r2SCAN meta-GGA gives Mg2Zn3SeS4 (space group Cmc21) a net spin moment of 0.00 μ_B/atom.

r2SCAN meta-GGA gives CdAl4As4Se (space group R3m) a net spin moment of 0.00 μ_B/atom.

r2SCAN meta-GGA predicts that Hf6 Ni1 Sb2 (space group P-62m) has a net spin moment of 0.00 μ_B/atom.

r2SCAN+U gives Cr2SnSeO8 (space group Cmmm) a net spin moment of 0.00 μ_B/atom.

r2SCAN meta-GGA gives As1 Be2 P3 Si2 (space group C2) a net spin moment of 0.00 μ_B/atom.

r2SCAN meta-GGA predicts that Ga2 O2 Sc5 (space group Imma) has a net spin moment of 0.00 μ_B/atom.

r2SCAN meta-GGA predicts that Au2 Ga2 Sr1 (space group P4/nmm) has a net spin moment of 0.00 μ_B/atom.

r2SCAN+rVV10 gives S12 Ta7 (space group C2/m) (remark: the magnetic order is undecided) a net spin moment of 0.00 μ_B/atom.

HSE06 hybrid DFT predicts that As2 Ba1 Nb2 O11 (space group R-3c) has a net spin moment of 0.00 μ_B/atom.

r2SCAN meta-GGA predicts that NaCl-type lanthanum monobismuthide has a net spin moment of 0.00 μ_B/atom.

r2SCAN meta-GGA gives apatite-type Sr5(AsO4)3F a net spin moment of 0.00 μ_B/atom.

r2SCANh predicts that Cu2MoO5 (space group C2/m) has a net spin moment of 0.00 μ_B/atom.